Computed values

Within r2SCAN+rVV10, a Hf atom (in C6H17HfN2O; bonded to O and 2 N, and to 3 O of the surface) of the adsorbed product of the step O-Hf(NEtMe)3* + H2O → O-Hf(NEtMe)2(OH)* + HNEtMe (earlier: Hf(NEtMe)4 binds at O-H and loses NEtMe as HNEtMe) on InGaZnO4 (amorphous, 6.9 surface OH per nm²) (coverage 0.86 per nm²) (remark: one small patch, and a learned potential made the glass; the surface is metastable, as it has a lower form; the product may have lower forms) is found to have a bond length d(Hf-O) of 1.94 Å, a shortest Hf-N bond distance of 2.04 Å, a max. Hf-N bond distance of 2.35 Å, a shortest adsorbate–surface Hf–O distance of 2.13 Å, a longest Hf–O bond length to the surface of 2.25 Å and a z − z(top heavy atom of the adsorbate-free surface) of 0.5 Å.